AlNbO4 [F-43m] was studied in r2SCAN (remark: doubtful), where its directionally averaged hole effective mass (harmonic mean) equals 2.350 m0.